SCAN+rVV10 predicts that NaBe4As3 (R-3m) has a cell volume per atom of 15.8 A^3/atom. CAM-B3LYP predicts that PbZn7O8 (P3m1) has a calculated lowest direct bandgap of 6.179 eV. PET-OMat-S (machine-learned potential) gives TaZr2C (Cmmm) (at the lattice parameters of TaTi2C) a Voigt–Reuss–Hill shear modulus of 69.98 GPa, an isotropic Young's modulus in the Voigt–Reuss–Hill (VRH) scheme of 193.3 GPa, a Poisson's ratio (Voigt–Reuss–Hill average) of 0.381, a polycrystalline longitudinal sound velocity of 5.824 km s⁻¹, a polycrystalline shear wave velocity of 2.551 km s⁻¹ and a Debye temperature Θ_D from the average sound velocity of 351.8 K. r²SCAN predicts that Ni2AuSn (F-43m) has a ΔH_f of 0.08 eV/atom.